Calculated properties

MgNiP in P-6m2 by DFT-PBEsol → bulk modulus B 106 GPa
tetraarsenic triselenide (As4Se3) in R-3m, no. 166 by vdW-DF-cx → lowest zone-center optical phonon frequency (negative if imaginary) 34.78 1/cm